| formula | space group | functional | V/N [Å3/atom] |
|---|---|---|---|
| FePtF6 | R-3 | r2SCAN+rVV10 | 12.2 |